PET-OMAD-S (machine-learned potential) predicts that Nb6BC3 in Amm2 has a formation enthalpy of -0.39 eV per atom.
PBE+D3(BJ) gives a neutral O vacancy (site 1 of 2) in SiO2 in P213 (24-atom cell, Si-rich) (remark: doubtful: it includes the strain energy of another functional's geometry) a defect formation energy of 0.96 eV.
SCAN predicts that the (010) surface of Na2Zn2S3 in P21/c (10.6 Å film) has an ionization potential of 5.21 eV.
DFT-PBE predicts that the (11-20) facet of ZnGeN2 (zinc germanium dinitride) in No. 160 (4.8 Å slab) has an average distance from each atom to its closest neighbor of 1.842 Å, an extent of the slab's atomic coordinates along the surface normal of 3.642 Å and a closest atom–atom distance of 1.759 Å.
DFT-PBE gives the (010) facet of Sn3Te2 in No. 11 (6.0 Å slab) an E_surf of 0.21 J/m2.
HSEsol gives B2Ga4P3Sb3 in No. 1 (remark: doubtful: the k-points may have missed a band edge, or a crossing of bands) a theoretical E_gap of 0.52 eV.
PBE+D3(BJ) gives the point defect As_P in Pd3P2S8 (palladium thiophosphate) in No. 164 (sublattice concentration 1/4) an energy of substitution of 1.12 eV.
DFT-PBEsol gives NiCuAl2 in P4/mmm an electronic density of states near the Fermi level (within about 0.2 eV) of 0.224 states/eV per atom and a ⟨v_F⟩ of 9.241 10⁵ m/s.
DFT-PBE gives the point defect Zr_Ta^{0} in C2TaZr in No. 123 (simulation box of 32 atoms) an average nearest-neighbor outward relaxation at the defect site of 0.050 Å and a maximum host-atom displacement of 0.056 Å.
DFT-PBE predicts that the (010) surface of PtPdGeSi in P21/m (7.2 Å film) has a vacuum work function of 4.68 eV.
DFT-PBEsol gives Ba substituting for Sr in cubic Laves phase SrPd2 in Fd-3m (25% Ba) an electronic density of states near the Fermi level (within about 0.4 eV) of 0.441 states/eV per atom.
DFT-PBE gives the (11-20) facet of CaGeSi in No. 160 (9.8 Å slab) an E_surf of 0.87 J/m2.
DFT-PBEsol gives a film with its surfaces parallel to the (001) planes of ordered PtGe0.5Si0.5 (thickness: approx. 7 Å, indexing: ordered cell, substitution: Pb for outermost Ge) a vacuum work function of 4.41 eV.
DFT-PBE predicts that a two-dimensional (2D) nanosheet of Br2ClCr (remark: doubtful: it includes the strain energy of another functional's geometry) has a mixing energy relative to isostructural CrCl3 and CrBr3 sheets of 2.419 meV per atom.
rigid-ion Morse (force field) predicts that the (100) surface of GeSiO4 in C2/m (4.4 Å film) (remark: doubtful) has an E_surf of 1.45 J/m2.
DFT-PBEsol predicts that the point defect In_Ge in GeN2OSi in No. 4 (sublattice concentration 1/6) has a total spin magnetic moment of the cell of 1 Bohr magnetons and a maximum spin magnetic moment on a single atom of 0.270 Bohr magnetons.
DFT-PBE gives the (0001) facet of Hf3Sb in No. 194 (10.3 Å slab) an E_surf of 1.11 J/m2.
MACE-MPA-0 (machine-learned potential) gives ordered PbSe0.2Te0.8 in No. 166 a formation enthalpy of -0.46 eV per atom.
HSE06@PBE gives a two-dimensional (2D) nanosheet of ordered W0.5Mo0.5Te2 in No. 12 (1L) an ionization potential of 4.87 eV.
DFT-r2SCAN gives the point defect Na_Cr^{0} in CrN2Na in No. 122 (32-atom supercell, referenced to the pure elements) (remark: doubtful: it includes the strain energy of another functional's geometry) a defect formation energy of 2.33 eV.
DFT-PBE predicts that ordered Mg0.25Zn0.75O in No. 38 has a cell volume per atom of 12.8 Å3/atom.
PBE+D3(BJ) predicts that the point defect Cl_S (next to 3 Sn) in S4SnTi in No. 164 (doped with 25% chlorine) has an a-axis lattice constant of 3.559 Å, a c-axis lattice parameter of 11.67 Å, an average distance from the dopant site to its 3 nearest neighbors of 2.793 Å and a ΔV/V (per-atom volumes) of 4.438 %.
HSE06@PBE predicts that a two-dimensional (2D) nanosheet of Br2I2PbSr in No. 12 (2 monolayers) has a theoretical E_gap of 3.54 eV.
PBE+D3(BJ) gives the point defect V_Te^{0} in ordered ZrS1.5Te0.5 in No. 156 (24-atom supercell, referenced to the pure elements) a defect formation energy of 1.33 eV.